First-principles data

## hafnia (#29), tantalum replacing hafnium (TaHf), charge -2, spin 1/2, about C1 symmetry, nucleus: Hf with 7 O at 2.07 to 2.21 Å, 3.51 Å from the atom with the most spin
HSE06 results
remark: this charge is never the stable one; the electron may be partly the host's own
integrated spin magnetization in the atom's Voronoi volume: 0.004 electrons
d-orbital spin population in the atom's PAW sphere: 0.003 electrons

## hydroxylated α-cristobalite SiO2(101) (single silanols, 4.9 OH/nm²), O atom (in HIOSb; bonded to H and Sb; accepting an H bond from O, donating an H bond to O) of the adsorbed product of the step O-SbI2* + H2O → O-SbI(OH)* + HI (earlier: SbI3 binds at O-H and loses I as HI), coverage 0.61 × 10¹⁴ cm⁻²
r²SCAN+rVV10 results
remark: the product may have lower forms
O–H bond length: 0.98 Å
O–Sb bond length: 1.95 Å
length of the hydrogen bond accepted from oxygen, measured between H and the acceptor: 1.84 Å
length of the hydrogen bond donated to oxygen, measured between H and the acceptor: 1.88 Å
vertical position with respect to the top non-H surface atom prior to adsorption: 1.5 Å

## alpha-Al2O3 (R-3c), C on O's site next to Ge on Al's site, in its lowest form at each charge
DD-r²SCAN results
remark: not checked against measurements
lowest principal elastic dipole moment at charge -1 and E_F = E_v (positive sign: defect expands the lattice): 7.6 eV
middle principal elastic dipole moment at charge -1, Fermi level at VBM (sign convention: positive expands the crystal): 17.5 eV
largest principal value of the elastic dipole tensor in charge state -1 with the Fermi level at the VBM (positive for lattice expansion): 20.9 eV

## 4H-silicon carbide (#186), iron replacing silicon (FeSi), at the h site of Si, total magnetic moment 5 μ_B for q = -1 and 4 μ_B for q = -2
DD-r²SCAN results
remark: such values missed their lab check
relaxation energy in charge state -1, from the equilibrium geometry of charge state -2: 0.27 eV
electron–phonon coupling strength (Huang–Rhys factor) in charge state -1, from the geometry of charge state -2: 2.9
accepting-mode phonon energy ħΩ for charge state -1, along the -1/-2 configuration coordinate: 83 meV
relaxation energy in charge state -2, from the equilibrium geometry of charge state -1: 0.26 eV
electron–phonon coupling strength (Huang–Rhys factor) in charge state -2, from the geometry of charge state -1: 2.9
accepting-mode phonon energy ħΩ for charge state -2, along the -1/-2 configuration coordinate: 82 meV

## interstitial H near the SiO2/GaN(1-100) interface, 0.9 Å into the amorphous SiO2 from interface 2, bonded to 1 O at charge +1, bonded to 1 Si at charge -1, Fermi level at the VBM of GaN, against H2 molecules
r2SCAN results
remark: one site in one model; its depth differs with its charge; not checked against measurements
defect formation energy in charge state -1: 3.10 eV

## β-gallium(III) oxide, zinc replacing gallium adjacent to chlorine replacing oxygen (ZnGa–ClO), charge 0, on the O site with 3 Ga at 1.84 to 1.94 Å and the Ga site with 4 O at 1.84 to 1.87 Å, atom: Zn with 3 O at 1.86 to 1.89 Å and 1 Cl at 2.35 Å, part of the defect
r2SCAN results
ground-state Bader charge of Zn: 1.28 e

## monoclinic-phase ZrO2 (-111), bare prior to replacing O with 2 Cl (5.3 per square nanometre), recoil ejection of ZrCl3 from the surface, single trajectory, 2.031 eV kick to the whole ZrCl3 group along the outward normal (3 Zr-Cl surface bonds, Zr 1.59 Å below the topmost atom), 1.33 nm² cell at 0 K, fragment taken as the kicked atoms with the ligands they carried, less any lost on the way
r²SCAN molecular dynamics results
remark: may be off, as the trajectory didn't conserve energy well
maximum decelerating force on the outgoing fragment: 2.33 eV/Å
rise of the departing fragment at the greatest force: 0.83 Å

## alpha-GeSe (Pnma), Gd on Ge's site, with the pure elements as reservoirs
rev-vdW-DF2 with HSE06 band edges results
remark: not converged with the cell's size; the guest's 4f shell is frozen; not checked against measurements
formation energy ΔE_f with the Fermi level at the center of the bandgap: -3.21 eV
thermodynamically stable charge state at E_F = E_VBM + E_g/2: 1 e

## low-density amorphous structure of InGaZnO4 at 4.75 grams per cubic centimetre, metal with a share of the trapped electrons at interstitial H (charge -1; with two electrons trapped on metals)
r²SCAN ΔSCF results
remark: not checked against measurements; a learned potential made the glass; some sites may ionize in a larger cell; some sites aren't minima in HSE06; most sites include a lasting rearrangement of the glass; most sites are probably less stable than at charge +1
Ga 2p binding energy shift scatter (1σ, 6 sites where the selected atom is Ga): 0.23 eV

## amorphous Si3N4 surface terminated with 4.3 NH2 and 4.3 NH per nm², etch step (*N)2(*NH)Si(NH2) + HCl(g) → (*N)2(*NH)SiCl + NH3(g) (HCl replacing NH2), at the Si atom initially coordinated to four N atoms at 1.71, 1.71, 1.81 and 1.85 Å, breaking the 1.71 Å bond, 1.16 nm² supercell
transition-state theory on HSE06-D3(BJ)//r²SCAN+rVV10 results
remark: r2SCAN+rVV10 missed its lab check on barriers; a higher saddle may lie on the way; a proton is already shared or passed in the adsorbed state; its edge-sharing tetrahedra may be unusually reactive; one patch of a glass that a learned potential made; one site of one small amorphous model; the saddle covers only a later part of the step; the surface is metastable, as it has a lower form
base-10 logarithm of the first-order rate constant in s⁻¹ for reaction of the adsorbed reactant at 25 °C: -16.1
base-10 logarithm of the first-order rate constant in s⁻¹ for reaction of the adsorbed reactant at 250 °C: -3.7
base-10 logarithm of the first-order rate constant in s⁻¹ for reaction of the adsorbed reactant at 600 °C: 2.9

## NH3/CoAl(110) adsorption system (Al/Co-terminated, 6.6 Al(CH3)/nm² preadsorbed), in-plane cell area 0.91 nm²
rev-vdW-DF2 results
q_Bader(ads): -0.07 e
change in work function due to adsorption: -0.40 eV
highest harmonic vibrational frequency of the adsorbate: 3428 cm-1

## inward transport of oxygen atoms at the (0001)-oriented titanium surface, oxygen at 1.9 atoms per nm², moving from its lowest energy minimum at depths up to 2.15 Å to its lowest at depths of 2.15 to 4.3 Å
BEEF-vdW + harmonic transition-state theory on rescaled rev-vdW-DF2 geometries and vibrations results
remark: the same calculation in rev-vdW-DF2 missed its lab check; magnetic, but relaxed without spin; a lower route may have been missed
lg(k/s⁻¹) at 200 °C: -1.7
lg(k/s⁻¹) at 300 °C: 0.9
lg(k/s⁻¹) at 400 °C: 2.7